Simulation summary

Nb3BiNa11KO16 (P1); DFT (r2SCAN); volumetric mass density: 4.22 g/cm³; energy relative to the most stable decomposition products: 23 meV per atom; cohesive energy of the solid: 4.67 eV atom⁻¹
Sr3Cl2F4 (101) (P4/nmm); r2SCAN+rVV10; surface energy per unit area: 0.69 J/m2
chalcopyrite copper aluminum selenide; a learned potential, on slabs that it relaxed and DFT didn't; ⟨γ⟩_Wulff (MLIP-relaxed slabs, not DFT-relaxed): 0.64 J/m2; relative area of the predominant {hkl} family on the equilibrium crystal shape (ECS), from MLIP-optimized slabs without DFT reoptimization: 54 %; Wulff shape flatness (MLIP-relaxed slabs, no DFT relaxation): 1; elongation of the Wulff construction from slabs optimized with a machine learning interatomic potential but not with DFT: 1.28; sphericity of the equilibrium crystal shape from slabs relaxed with a machine-learning potential rather than DFT: 0.92
Ni6WHf (P63/mmc); DFT (r2SCAN); bulk modulus B: 233 GPa